DFT results

1. Ba3Ge4As6 in C2/m, temperature: 300, bands: hse06, doping: 19: Boltzmann transport at a constant relaxation time (r2SCAN's bands fitted to HSE06's, with spin-orbit coupling) thermoelectric power from the band structure alone for 10¹⁹ electrons/cm³ at 300 K -348 μV/K, conductivity effective mass m*_c for 10¹⁹ cm⁻³ n-type doping at 300 K 0.56 m_e, n-type complexity factor N_v*K* at 300 K and n = 10¹⁹ cm⁻³ 4.3, n-type PF_max (300 K, τ = 10 fs) 21.9 μW/(cm K²), maximum n-type power factor along the best axis at 300 K (τ = 10 fs) 29.8 μW/(cm K²), best-to-worst-axis S²σ ratio at 300 K, at the electron concentration that maximises the best-axis S²σ 1.9
2. Cu4ZrSe4 in P-43m, temperature: 300, bands: hse06, doping: 19: Boltzmann transport at a constant relaxation time (r2SCAN's bands fitted to HSE06's, with spin-orbit coupling) thermoelectric power from the band structure alone for 10¹⁹ electrons/cm³ at 300 K -421 μV/K, conductivity effective mass m*_c for 10¹⁹ cm⁻³ n-type doping at 300 K 1.35 m_e, n-type complexity factor N_v*K* at 300 K and n = 10¹⁹ cm⁻³ 2.8, n-type PF_max (300 K, τ = 10 fs) 16.8 μW/(cm K²), maximum n-type power factor along the best axis at 300 K (τ = 10 fs) 16.8 μW/(cm K²), best-to-worst-axis S²σ ratio at 300 K, at the electron concentration that maximises the best-axis S²σ 1.0
3. Y2TeSe2 in Immm, temperature: 300, bands: hse06, doping: 19: Boltzmann transport at a constant relaxation time (r2SCAN's bands fitted to HSE06's, with spin-orbit coupling) thermoelectric power from the band structure alone for 10¹⁹ electrons/cm³ at 300 K -245 μV/K, conductivity effective mass m*_c for 10¹⁹ cm⁻³ n-type doping at 300 K 0.38 m_e, n-type complexity factor N_v*K* at 300 K and n = 10¹⁹ cm⁻³ 2.2, n-type PF_max (300 K, τ = 10 fs) 14.3 μW/(cm K²), maximum n-type power factor along the best axis at 300 K (τ = 10 fs) 15.5 μW/(cm K²), best-to-worst-axis S²σ ratio at 300 K, at the electron concentration that maximises the best-axis S²σ 1.3
4. ordered Mg0.25Cd0.75Sb2 in C222, temperature: 300, bands: hse06, doping: 19: Boltzmann transport at a constant relaxation time (r2SCAN's bands fitted to HSE06's, with spin-orbit coupling) thermoelectric power from the band structure alone for 10¹⁹ electrons/cm³ at 300 K -113 μV/K, conductivity effective mass m*_c for 10¹⁹ cm⁻³ n-type doping at 300 K 0.18 m_e, n-type complexity factor N_v*K* at 300 K and n = 10¹⁹ cm⁻³ 1.1, n-type PF_max (300 K, τ = 10 fs) 2.0 μW/(cm K²), maximum n-type power factor along the best axis at 300 K (τ = 10 fs) 3.5 μW/(cm K²), best-to-worst-axis S²σ ratio at 300 K, at the electron concentration that maximises the best-axis S²σ 3.1